Calculated properties

Within r²SCAN+rVV10, orthorhombic B$_{2}$AsP in #33 is found to have a net magnetic moment of 0.00 μB per atom. Within DFT (r2SCAN), the (10-1) surface of Ti6N5 in C2/m is found to have a surface energy of 1.69 J/m². Within DFT (r2SCAN), monoclinic Ti$_{8}$Cs$_{3}$O$_{16}$ in #12 is found to have a formation energy of -3.06 eV per atom. orthorhombic CeLiRbO$_{3}$ in #63 was studied in DFT (r2SCAN), where its formation energy equals -2.72 eV per atom. The (10-13) face of hexagonal Ni$_{2}$Ge in #194 (NSP calculation) was studied in DFT (r2SCAN), where its work function equals 4.69 eV. Within r²SCAN+rVV10, trigonal Bi$_{14}$GeTcAs$_{8}$S$_{12}$ in #156 is found to have a formation energy of -0.18 eV per atom. Within hybrid DFT (HSE06), rhombohedral Sc$_{4}$Sr$_{3}$O$_{9}$ in #146 is found to have a calculated band gap of 5.46 eV. Within DFT (r2SCAN), hexagonal Hg$_{2}$Li in #191 is found to have a density of 10.56 g/cm³, an energy above competing phases of 35 meV/atom, a cohesive energy of 1.08 eV/atom and a states at Fermi level of 0.30 per eV per atom. The (112) face of orthorhombic CrCuO$_{4}$ in #63 was studied in r²SCAN+U+rVV10, where its surface energy equals 0.58 J/m². hexagonal Ga$_{3}$Pu in #194 was studied in DFT (r2SCAN), where its net magnetic moment equals 0.00 μB per atom. The (100) face of tetragonal Ga$_{2}$Mg$_{2}$BaN$_{4}$ in #83 was studied in DFT (r2SCAN), where its surface energy equals 1.26 J/m². Within r²SCAN+rVV10, averaged at 300 K, trigonal MgGeTeO$_{6}$ in #163 is found to have a mean hole mass of 5.15 mₑ. Within derived from HSE06, and from the study of self-trapping (r²SCAN+rVV10, with the carrier's self-interaction removed), K3SbO3 in P213 is found to have a calculated band gap less the depth of the self-trapped hole's level of 2.97 eV. Within r²SCANh, rhombohedral PoTe$_{15}$O$_{48}$ in #148 is found to have a calculated band gap with spin-orbit coupling of 2.58 eV, a density of 6.52 g/cm³ and an energy above competing phases of 27 meV/atom. Within hybrid DFT (HSE06), tetragonal ULuO$_{4}$ in #123 is found to have a calculated band gap of 2.51 eV. Within DFT (r2SCAN), orthorhombic GaPdLa$_{2}$ in #59 is found to have a shear modulus of 20 GPa and a Young's modulus of 54 GPa.